Q: What does DFT (r2SCAN) give for NdRhGe (Pnma)?
A: The colour CIELAB (L*) is 74, the colour CIELAB (a*) is -2, the colour CIELAB (b*) is 1 and the colour CIELAB (C*) is 2.

Q: What does DFT (r2SCAN) give for Sc3Ag2Al4 (C2/m)?
A: The colour CIELAB (L*) is 75, the colour CIELAB (a*) is 0.00, the colour CIELAB (b*) is 10 and the colour CIELAB (C*) is 10.

Task: estimate the DFT (r2SCAN) result for ScTiAl₂ (P4/mmm).
Answer: colour CIELAB (L*) 76, colour CIELAB (a*) -1, colour CIELAB (b*) 1 and colour CIELAB (C*) 2

Q: What does DFT (r2SCAN) give for NbRh₄Pt₄ (I4/mmm)?
A: The colour CIELAB (L*) is 85, the colour CIELAB (a*) is 2, the colour CIELAB (b*) is -3 and the colour CIELAB (C*) is 4.

Task: estimate the DFT (r2SCAN) result for PdAuSb4 (P21/c).
Answer: colour CIELAB (L*) 83, colour CIELAB (a*) 0.00, colour CIELAB (b*) -2 and colour CIELAB (C*) 2

Task: estimate the DFT (r2SCAN) result for LaRhSbO (P4/nmm).
Answer: colour CIELAB (L*) 70, colour CIELAB (a*) -2, colour CIELAB (b*) 7 and colour CIELAB (C*) 7

Q: What does DFT (r2SCAN) give for Cu₅Te₆ (C2/m)?
A: The colour CIELAB (L*) is 86, the colour CIELAB (a*) is -3, the colour CIELAB (b*) is 41 and the colour CIELAB (C*) is 41.

Task: estimate the DFT (r2SCAN) result for Sc₃Hf₅P₈ (R3̄m).
Answer: colour CIELAB (L*) 64, colour CIELAB (a*) -1, colour CIELAB (b*) -4 and colour CIELAB (C*) 4